DFT results

Q: What does r²SCAN give for NiAs-type MgSe (P63/mmc)?
A: The energy difference ΔE with respect to the wurtzite phase is 23.76 meV per atom.

Task: estimate the HSE result for GaGeO3 (P-31m) (remark: doubtful: it includes the strain energy of another functional's geometry).
Answer: formation energy per atom -1.70 eV atom⁻¹

Task: estimate the r²SCAN result for Mo2Ru3Al (Cmmm) (on the lattice of Nb2Ru3Al).
Answer: mean NN distance 2.633 Å and average distance from the Mo site to its 14 nearest neighbors 2.879 Å

Q: What does HSE give for the potassium zirconium hydride K2ZrH6 (P-62m) (remark: without LO-TO splitting)?
A: The top zone-centre optical mode is 1399 cm⁻¹.

Task: estimate the r²SCAN result for BaIrSiO6 (P312) (remark: without LO-TO splitting).
Answer: top zone-centre optical mode 750 cm⁻¹

Task: estimate the GGA-PBEsol result for lithium orthotantalate (C2/m) (-2% biaxial strain in the (001) plane) (remark: without LO-TO splitting).
Answer: top zone-centre optical mode 743 cm⁻¹

Task: estimate the MACE-MPA-0 (machine-learned potential) result for the cobalt platinum nickel nitride CoPtNi2N (P4/mmm) (remark: not the ground state).
Answer: K_0 215 GPa

Task: estimate the SCAN+rVV10 result for the tantalum titanium carbide TaTiC (Cm).
Answer: formation energy per atom -0.64 eV atom⁻¹

Q: What does vdW-DF give for TaIrPtZn intermetallic (I-4m2)?
A: The formation energy per atom is -0.61 eV atom⁻¹.

Q: What does PET-OMat-S (machine-learned potential) give for Al4As2PSb (I-42m) (+3% uniaxial strain along [100], other dimensions held)?
A: The total energy per atom referenced to zero strain is 6.712 meV per atom and the stress along the uniaxial loading direction (positive for tension) is 2.930 GPa.

Task: estimate the r²SCAN result for S7SeSn4 (R3m) (at 6 GPa) (remark: without LO-TO splitting).
Answer: top zone-centre optical mode 341 cm⁻¹

Task: estimate the r²SCAN result for strontium hexafluorogermanate (Fm-3m) (-2.4% biaxial strain in the (111) plane).
Answer: unit-cell parameter a 8.383 Å, ρ_calc 3.099 g/cm³, mean NN distance 1.871 Å, distance from fluorine to the closest atom in its first coordination shell 1.797 Å, first-shell F bond distance (max.) 1.797 Å and out-of-plane strain normal to (111) 3.685 %

Task: estimate the optB88-vdW result for Pb2Hg4Se3S3 (P1) (+2% biaxial strain in the (001) plane).
Answer: theoretical energy band gap 1.14 eV

Q: What does r²SCAN+D3(BJ)-ATM give for KNa2OPS3 (Cm) (remark: doubtful)?
A: The m_e* is 1.57 m_0.

Task: estimate the r²SCAN result for the sodium zirconium bismuth telluride NaZr2BiTe2 (R-3m).
Answer: ρ_calc 6.589 g/cm³, mean NN distance 3.001 Å, unit-cell parameter a 4.215 Å, c-axis lattice parameter 32.91 Å and average distance from the Bi site to its 6 nearest neighbors 2.938 Å

Task: estimate the r²SCAN result for Sn3Si4Ge7 (R3m).
Answer: atomic volume 24.4 Å3/atom

Task: estimate the GGA-PBEsol result for In2NSb (P-4m2).
Answer: DOS within ~0.4 eV of E_F 0.463 states/eV per atom

Q: What does GGA-PBEsol give for Pd2Ni4ZnCd5 intermetallic (I4/mmm)?
A: The K_0 is 141 GPa.

Q: What does r²SCAN give for the niobium germanide NbGe (P2_13)?
A: The DOS within ~0.2 eV of E_F is 0.393 states/eV per atom.

Task: estimate the r²SCAN result for the sodium aluminum selenide NaAlSe2 (C2/c) (+1.6% biaxial strain in the (001) plane, other dimensions held).
Answer: softest optical mode frequency at q = 0 (negative if unstable) 59.32 cm⁻¹

Task: estimate the r²SCAN result for the magnesium tin telluride MgSnTe2 (R-3m) (at 2 GPa) (remark: without LO-TO splitting).
Answer: top zone-centre optical mode 259 cm⁻¹

Task: estimate the r²SCAN result for Al4AsInSb4 (R3m).
Answer: theoretical smallest direct gap 0.304 eV

Task: estimate the vdW-DF-cx result for the strontium calcium nickel carbide SrCaNi2C2 (Fmmm).
Answer: atomic volume 16.6 Å3/atom

Task: estimate the r²SCAN result for the strontium ruthenium aluminum oxide Sr2RuAlO6 (Fm-3m) (+0.5% biaxial strain in the (001) plane) (remark: not the ground state; without LO-TO splitting).
Answer: top zone-centre optical mode 814 cm⁻¹

Q: What does PET-OMAD-S (machine-learned potential) give for the lanthanum rhodium silicide LaRhSi2 (R-3m) (remark: without LO-TO splitting)?
A: The top zone-centre optical mode is 323 cm⁻¹.

Task: estimate the r²SCAN result for TiVWN3 (P-6).
Answer: atomic volume 9.4 Å3/atom

Q: What does MACE-MPA-0 (machine-learned potential) give for the zirconium cobalt germanide ZrCoGe (P4/nmm)?
A: The formation energy per atom is -0.70 eV atom⁻¹.

Task: estimate the r²SCANh result for CdHgSSe3Zn2 (Cm) (+1.5% biaxial strain in the (001) plane).
Answer: theoretical smallest direct gap 1.320 eV

Q: What does WC give for the thallium gold iodide TlAuI2 (C2/m)?
A: The theoretical smallest direct gap is 2.066 eV.

Q: What does GGA-PBEsol give for Co5In (P-62m)?
A: The DOS within ~0.2 eV of E_F is 1.221 states/eV per atom, the spin polarization near E_F is -63.00 %, the G_VRH is 71.11 GPa, the polycrystalline Young's modulus (Hill) is 189.1 GPa, the elastic constant C11 is 256.6 GPa and the elastic constant C12 is 149.0 GPa.

Q: What does HISS give for SeTeZr2 (Imma)?
A: The DOS within ~0.4 eV of E_F is 0.474 states/eV per atom and the highest Gamma-point phonon wavenumber of the calculated cell is 227.3 cm⁻¹.

Task: estimate the MACE-MPA-0+D3(BJ) (machine-learned potential) result for Ca2CdZnTe2Se2 (Pmm2).
Answer: atomic volume 33.3 Å3/atom